First-principles data

Q: What does r2SCAN give for monoclinic gold indium germanide (Au8In3Ge2) in C2/m, monoclinic?
A: The reflectance at 450 nm is 70 %, the reflectance at 550 nm is 72 %, the reflectance at 633 nm is 74 % and the reflectance at 650 nm is 74 %.

Q: What does r²SCAN+U give for h-FeLuO3 in P6_3cm, hexagonal?
A: The heat of formation is -2.84 eV/atom.

Q: What does r²SCAN+U give for monoclinic CCrNa3O7Si in P2_1/m, monoclinic?
A: The avg. Bader charge (Na) is 0.89 e, the avg. Bader charge (Cr) is 1.91 e, the avg. Bader charge (Si) is 3.31 e, the avg. Bader charge (C) is 2.34 e and the avg. Bader charge (O) is -1.46 e.

Q: What does HSE06 give for orthorhombic magnesium thorium selenide (MgThSe3) in Cmcm, orthorhombic?
A: The calculated minimum direct band gap is 1.87 eV, the calculated band gap with SOC is 1.43 eV and the calculated smallest same-k valence-to-conduction gap with SOC is 1.80 eV.

Q: What does r²SCAN+rVV10 shifted to the HSE06 gap give for orthorhombic potassium thallium bromide (KTlBr4) in Pnna, orthorhombic?
A: The index of refraction for a-polarized light (589 nm) is 2.04, the RI at 589 nm (along b) is 2.08 and the refractive index along the c axis at 589 nm is 2.07.

Task: estimate the r²SCAN+rVV10 result for RbLuMgSe3 in Cmcm.
Answer: shortest Mg–Se distance 2.51 angstrom, shortest Lu–Se distance 2.84 angstrom and shortest Rb–Se distance 3.44 angstrom

Task: estimate the r²SCAN+rVV10 result for orthorhombic nickel tantalum telluride (NiTa4Te4) in Pbam, orthorhombic.
Answer: electronic density of states N(E_F) with SO coupling 0.75 per eV per atom

Task: estimate the r2SCAN result for Ag2CuGaS4 in I-4.
Answer: bulk modulus K 73 GPa

Q: What does r²SCAN+U give for triclinic KNiO8Se2 in P-1, triclinic?
A: The elastic shear modulus is 23.0 GPa, the Young's modulus of elasticity is 56.3 GPa, the Poisson's ratio ν is 0.22, the mass density is 3.73 g/cm3, the B is 26.6 GPa and the Ranganathan–Ostoja-Starzewski anisotropy index is 1.6.

Task: estimate the r2SCAN result for the 119Sn Mössbauer spectrum of Sc2CuSn6 in Cmmm.
Answer: mean isomer shift δ with respect to CaSnO3 or SnO2 2.17 mm/s

Q: What does r2SCAN give for monoclinic intermetallic AgIn4Bi in C2/m, monoclinic?
A: The Ag 4d partial density of states at the Fermi level per eV per Ag atom is 0.046, the In 5s partial density of states at the Fermi level per eV per In atom is 0.12, the In 5p partial density of states at the Fermi level per eV per In atom is 0.26, the Bi 6s partial density of states at the Fermi level per eV per Bi atom is 0.041 and the Bi 6p partial density of states at the Fermi level per eV per Bi atom is 0.51.

Task: estimate the r2SCAN result for La2PdN in Cmcm.
Answer: La 5d partial density of states at the Fermi level per eV per La atom 0.64, La 4f partial density of states at the Fermi level per eV per La atom 0.068, Pd 4d partial density of states at the Fermi level per eV per Pd atom 0.12 and N 2p partial density of states at the Fermi level per eV per N atom 0.069

Task: estimate the r²SCAN shifted to the HSE06 gap result for orthorhombic sodium uranium oxide (Na2UO4) in Pccn, orthorhombic.
Answer: index of refraction for a-polarized light (589 nm) 1.91, RI at 589 nm (along b) 1.90 and refractive index along the c axis at 589 nm 1.91

Task: estimate the r2SCAN result for orthorhombic intermetallic HfZrRhCu in Amm2, orthorhombic.
Answer: average atomic basin volume of hafnium from Bader analysis 14.6 Å3, average atomic basin volume of zirconium from Bader analysis 14.7 Å3, average atomic basin volume of rhodium from Bader analysis 22.7 Å3 and average atomic basin volume of copper from Bader analysis 18.4 Å3

Task: estimate the r2SCAN result for rhombohedral manganese chromium selenide (Mn3CrSe6) in R3, rhombohedral.
Answer: principal component of the electric field gradient at the chromium site 0.04 ×10²¹ V/m²

Q: What does r2SCAN give for orthorhombic BiCLa4Sn in Cmcm, orthorhombic?
A: The average atomic basin volume of lanthanum from Bader analysis is 25.8 Å3, the average atomic basin volume of tin from Bader analysis is 50.8 Å3, the average atomic basin volume of carbon from Bader analysis is 18.0 Å3 and the average atomic basin volume of bismuth from Bader analysis is 50.6 Å3.